Calculated properties

Q: What does r²SCAN give for BaIClF (space group I4/mmm)?
A: The mass density is 3.88 g cm⁻³, the decomposition energy (negative if stable) is 90 meV atom⁻¹ and the cohesive energy (E_coh) is 4.00 eV per atom.

Q: What does GGA-PBE give for LaCoSi (space group I41md)?
A: The theoretical energy gap is 0.0 eV.

Q: What does r2SCAN+rVV10 give for trigonal Pd2ThO6 (space group P-31m)?
A: The net magnetization is 0.0 Bohr magnetons per atom.

In experiments on V2N (P-31m), the density is 5.99 g/cm³.
Task: estimate the r2SCAN+D3 result for orthorhombic V2N (space group Pmmn).
Answer: mass density 6.21 g cm⁻³, decomposition energy (negative if stable) 175 meV atom⁻¹ and DOS(EF) 0.70 per eV per atom

Q: What does r²SCAN give for Mn2Co4AlSi (space group P4/mmm)?
A: The mean atomic volume is 11 Å^3/atom.

Task: estimate the r²SCAN result for cubic VMoCo2 (space group Fm-3m).
Answer: mass density 8.58 g cm⁻³, cohesive energy (E_coh) 4.93 eV per atom and DOS(EF) 0.812 per eV per atom

Q: What does r²SCAN give for orthorhombic LaIr3Si2 (space group Imma) (non-spin-polarized)?
A: The mass density is 12.84 g cm⁻³, the cohesive energy (E_coh) is 6.81 eV per atom and the DOS(EF) is 0.21 per eV per atom.

Task: estimate the r²SCAN result for tetragonal AgSrTeF (space group P4/nmm).
Answer: mass density 6.24 g cm⁻³, decomposition energy (negative if stable) -20 meV atom⁻¹ and cohesive energy (E_coh) 4.11 eV per atom